First-principles data

Crystal & Space group & System & Functional & Remark & Equilibrium vacancy-mechanism diffusion activation energy Q, measured from its lowest-energy site [eV] \\
\hline
Os (osmium) & #194 & Au dissolved & DFT-r2SCAN & this method missed its lab check on differences between solutes & 5.84 \\
W & Pm-3n & dissolved Cd & PBEsol on r2SCAN geometries & the same calculation in r2SCAN missed its lab check on differences between solutes & 6.32 \\
Zr & P63/mmc & dissolved Na & optB86b-vdW on r2SCAN geometries & the same calculation in r2SCAN missed its lab check on differences between solutes & 2.63 \\
Mo (molybdenum) & #229 & Sc dissolved & DFT-r2SCAN & this method missed its lab check on differences between solutes & 4.42 \\
Ag (elemental silver) & #225 & Cu dissolved & RPBE on r2SCAN geometries & the same calculation in r2SCAN missed its lab check on differences between solutes & 1.18 \\